Task: estimate the PBEsol result for the (111) surface plane of RuSr2H6 (space group Fm-3m) (13.0 Å thin film).
Answer: surface energy 0.52 J m⁻²

Q: What does mBEEF give for the neutral nitrogen vacancy (V_N) (site 1 of 4) in SnMg2SiN4 (space group P2_1) (32 atoms per supercell, pure elements as reference) (remark: doubtful: it includes the strain energy of another functional's geometry)?
A: The energy of formation is 2.37 eV.

Task: estimate the LDA result for the (010) surface plane of Y2S3 (space group Pnma) (5.7 Å thin film).
Answer: VBM depth below vacuum 5.94 eV

Q: What does r2SCAN+rVV10 give for the (110) surface plane of Al5AgNi4 (space group P4/mmm) (8.1 Å thin film)?
A: The electron work function is 4.78 eV.

Q: What does LDA give for the neutral tellurium vacancy (V_Te) (site 4 of 4) in a sheet of Ga6Te4SeS (60 atoms per supercell, pure elements as reference) (remark: doubtful: it includes the strain energy of another functional's geometry)?
A: The energy of formation is 2.23 eV.

Task: estimate the r2SCAN result for the (110) surface plane of GaCo2Ge (space group Fm-3m) (6.1 Å thin film).
Answer: net magnetization 0.33 μ_B/atom

Task: estimate the HSE06 result for the (110) surface plane of GaIn2As3 (space group C222_1) (5.7 Å thin film).
Answer: calculated E_g 0.85 eV

Q: What does r2SCAN give for a gallium-on-niobium substitution (Ga_Nb) in Au2Nb (space group P6/mmm) (1/9 substitution) (remark: doubtful)?
A: The substitution energy is 1.16 eV.